1. cubic TaRb2Br6 (space group Fm-3m, no. 225), on the lattice of Cs2TaBr6: LDA density of states within about 0.2 eV of the Fermi energy 0.853 states/eV per atom
2. orthorhombic CTe2 (space group Cmce, no. 64), at 2 GPa: HSE06 density of states within about 0.2 eV of the Fermi energy 0.031 states/eV per atom
3. TiCu2Al5 (space group I4/mmm): HSE06 density of states within about 0.2 eV of the Fermi energy 0.262 states/eV per atom
4. Nb2Mo2CN3 (space group P3m1), at 1.5 GPa: LDA density of states within about 0.2 eV of the Fermi energy 0.414 states/eV per atom
5. MgCuO2 (space group I4mm): rev-vdW-DF2 density of states within about 0.2 eV of the Fermi energy 0.195 states/eV per atom, mean Fermi speed 6.171 10⁵ m/s, C11 289.9 GPa, C12 83.64 GPa, C13 2.32 GPa, C33 23.96 GPa
6. tetragonal In8Zn (space group I4/mmm, no. 139), at 2 GPa: WC density of states within about 0.2 eV of the Fermi energy 0.429 states/eV per atom
7. LaRuIrAsP (space group C222): optB86b-vdW density of states within about 0.2 eV of the Fermi energy 0.480 states/eV per atom
8. Fe2Mn3Pt2Ni (space group Pmm2): r²SCAN density of states within about 0.2 eV of the Fermi energy 0.904 states/eV per atom, spin polarisation of the electronic states near the Fermi level -26.22 %, largest single-site spin moment (m_max) 3.425 μ_B
9. tetragonal Cd5HfSc4 (space group P4/mmm, no. 123): r²SCAN density of states within about 0.2 eV of the Fermi energy 0.874 states/eV per atom, G_Hill 35.83 GPa, E_VRH 93.37 GPa, C11 98.81 GPa, C12 68.29 GPa, C13 70.22 GPa
10. tetragonal Cu5Co3 (space group P4mm, no. 99): PBEsol+SOC density of states within about 0.2 eV of the Fermi energy 0.763 states/eV per atom, largest single-site spin moment (m_max) 1.585 μ_B, max. abs. orbital moment on a single atom 0.080 μ_B
11. hexagonal Al3PdIr2Zr3 (space group P-62m, no. 189): r²SCAN density of states within about 0.2 eV of the Fermi energy 0.383 states/eV per atom
12. 1T-TaS2 (space group P-3m1, no. 164): optB88-vdW density of states within about 0.2 eV of the Fermi energy 0.553 states/eV per atom, mean Fermi speed 4.871 10⁵ m/s, G_Hill 33.64 GPa, E_VRH 82.51 GPa, C11 164.3 GPa, C12 35.71 GPa
13. B2 CaCd (space group Pm-3m): MVS density of states within about 0.2 eV of the Fermi energy 0.582 states/eV per atom, mean Fermi speed 8.175 10⁵ m/s
14. orthorhombic AlPbZnZr (space group Pmmm, no. 47): LDA (VWN) density of states within about 0.2 eV of the Fermi energy 0.476 states/eV per atom
15. 2H-NbSe2, -1% uniaxial strain along [11-20]: HSE06+D3(BJ) density of states within about 0.2 eV of the Fermi energy 0.720 states/eV per atom, energy relative to the unstrained structure 0.801 meV/atom, σ_uniaxial (tensile > 0) -1.414 GPa
16. orthorhombic ordered Sn0.6Si0.1Ge0.3 (space group Imm2, no. 44), at 1 GPa: HSE06 density of states within about 0.2 eV of the Fermi energy 0.032 states/eV per atom
17. orthorhombic ZnMgPb2Se4 (space group Pmmm, no. 47): r²SCAN density of states within about 0.2 eV of the Fermi energy 0.131 states/eV per atom
18. cubic PbYb3C (space group Pm-3m, no. 221): LDA density of states within about 0.2 eV of the Fermi energy 4.018 states/eV per atom
19. Zn4Cu3 (space group I4/mmm): LDA density of states within about 0.2 eV of the Fermi energy 0.233 states/eV per atom
20. orthorhombic Mo5Ta3 (space group Imm2, no. 44), at 8 GPa: HSE06 density of states within about 0.2 eV of the Fermi energy 0.393 states/eV per atom
21. tetragonal Co2RhTa (space group P4/mmm, no. 123), -1% biaxial strain in the (100) plane: PBEsol density of states within about 0.2 eV of the Fermi energy 0.849 states/eV per atom, mean Fermi speed 3.113 10⁵ m/s, energy relative to the unstrained structure 3.531 meV/atom, ⟨σ∥⟩ (tension positive) -4.388 GPa
22. L12 PtFe3, spins parallel: mBEEF density of states within about 0.2 eV of the Fermi energy 0.944 states/eV per atom, mean Fermi speed 3.003 10⁵ m/s, spin polarisation of the electronic states near the Fermi level -77.09 %, largest single-site spin moment (m_max) 3.006 μ_B [expt.: PtFe3 (ordered fcc, Pm-3m): ordered moment = 2.7 μB (for Fe)]
23. tetragonal Fe2TiScC (space group P4/mmm, no. 123), on the lattice of ScMnFe2C: HSE03 density of states within about 0.2 eV of the Fermi energy 0.429 states/eV per atom, spin polarisation of the electronic states near the Fermi level -8.88 %, largest single-site spin moment (m_max) 2.606 μ_B
24. monoclinic Al2WTi2 (space group C2/m, no. 12): HSE06 density of states within about 0.2 eV of the Fermi energy 0.391 states/eV per atom, G_Hill 74.51 GPa, E_VRH 191.0 GPa, polycrystalline Poisson's ratio ν (Hill average) 0.282, longitudinal acoustic velocity (polycrystalline average) 5.942 km/s, S-wave velocity of the polycrystalline material 3.274 km/s